First-principles data

ωB97M-V//r2SCAN+rVV10 with a CCSD(T) cluster correction gives the etch step (*Ge)(*Si)(*SiH)SiF + HF(g) → (*Si)(*SiH)SiF2 + *GeH (HF breaking the Si-Ge back bond; Ge in place of one of the site's Si neighbours) on Si(100) 2×1 with both atoms of every dimer bearing one H (1.18 nm² cell) (remark: not checked against measurements) an adsorption energy E_ads prior to reaction, with negative values for exothermic adsorption of -0.33 eV and an energy change from the separated reactants to the product of -0.61 eV.

HSE06-D3(BJ)//r2SCAN+rVV10 with a CCSD(T) cluster correction gives the etch step (*O)3SiH + HCl(g) → (*O)3SiCl + H2(g) (HCl replacing H) on SiO2(101) surface in the α-cristobalite phase with a silanol number of 4.9 OH/nm² (single silanols) (1.63 nm² cell) (remark: not checked against measurements) an adsorption energy ΔE_ads of the unreacted species (more negative = more strongly bound) of -0.48 eV, an energy of the separated products relative to the separated reactants of -0.90 eV, an energy of the adsorbed products relative to the separated reactants of -0.97 eV and a desorption energy E_des of the volatile product of 0.08 eV.

RPBE//r2SCAN+rVV10 predicts that the reaction NH3(g) → NH2* + H* (dissociative adsorption; NH2 goes to the Si atom and H to the Ge atom) at neighbouring atoms of two dimers in one row (bare Si and bare Ge) on clean Si(001)-2×1 (2.36 nm² cell) (remark: not checked against measurements; the adsorbed state is at another site) has an E_ads of the unreacted molecule (negative = bound) of -1.10 eV.